Simulation summary

Crystal  Theory  Remark  Seebeck coefficient S at 300 K [uV/K]
glassy W$_{33}$Ni$_{25}$P$_{25}$B$_{17}$  r2SCAN  a learned potential made the glass; not converged  -1.6